[r²SCAN] Ca4GdBi3 (P-31m): crystal density = 6.10 g cm⁻³, energy relative to the most stable decomposition products = 55 meV per atom, energy of cohesion = 3.36 eV atom⁻¹, electronic DOS g(EF) = 0.25 per eV per atom
[GGA-PBEsol] Ti2NbSn (Fm-3m): crystal density = 7.37 g cm⁻³, energy relative to the most stable decomposition products = 65 meV per atom, electronic DOS g(EF) = 0.82 per eV per atom